compound & symmetry & functional & total magnetic moment per atom [μB per atom] \\
\hline
OsSb2O6 & C2/c & r²SCAN & 0.00 \\
Sr2Fe2O5 & Pbcm & r²SCAN+U & 0.00 \\
λ-lanthanum borate & - & HSE06 & 0.00 \\
Li4 O4 Ta1 & #87 & r²SCAN & 0.00 \\